Calculated properties

Mo2Mn6C3 (space group P-3m1)
functional: DFT (r2SCAN)
formation enthalpy: 0.0 eV atom⁻¹

ZnSnS (space group I41md)
functional: r2SCAN+rVV10
calculated density: 4.76 g/cm^3
ΔE vs. competing phases: 481 meV/atom
E_coh: 2.91 eV atom⁻¹
density of states at the Fermi level: 0.32 per eV per atom